Computed values

compound; system; theory; remark; log₁₀ of uptake rate on Cu(111) over hydroxylated Si3N4 (lower limit, 150 °C); log₁₀ of uptake rate on Cu(111) over hydroxylated Si3N4 (lower limit, 250 °C); upper limit of log10 of the uptake rate on Cu(111) over that on hydroxylated Si3N4 at 150 °C; upper limit of log10 of the uptake rate on Cu(111) over that on hydroxylated Si3N4 at 250 °C
bare Cu(111) against β-Si3N4(0001) with OH and NH densities of 6.0 and 6.0 nm⁻²; "initial uptake of HfCl4 after the inhibitor acetic acid (100 Pa; a layer with a one-molecule gap in each cell wherever it stays), precursor at 10 Pa"; transition-state theory on r2SCAN+rVV10 (no better than guessing on published processes); "this method missed its lab check on sticking probabilities; first steps on ideal surfaces, not a film's selectivity; the limits are for a further step that takes 1 s or no time; the slab has a lower form; this approach missed its lab check on selectivity; uptake on Cu(111) is rough; uptake on hydroxylated Si3N4 may be too low"; 0.0; 0.0; 6.8; 6.5